Simulation summary

LaVGe (lanthanum vanadium germanide) (P4/nmm, #129) | r²SCAN | minimum V–Ge interatomic distance 2.63 Å | minimum La–Ge interatomic distance 3.10 Å
Nb4VMo5 (P4/mmm) | r²SCAN | minimum V–Mo interatomic distance 2.71 Å | minimum Nb–Mo interatomic distance 2.77 Å
LaVSn (P4/nmm) | r²SCAN | minimum V–Sn interatomic distance 2.87 Å | minimum La–V interatomic distance 3.26 Å
K3Cu3P2 (potassium copper phosphide) (R-3m, #166) | r²SCAN | minimum Cu–P interatomic distance 2.23 Å | minimum K–P interatomic distance 3.29 Å | nearest-neighbour K–K distance 3.60 Å